Simulation summary

formula	symmetry	functional	ΔE (vs. P6422 phase) [meV per atom]
CO$_{2}$ (carbon dioxide)	No. 136	PW91	667.9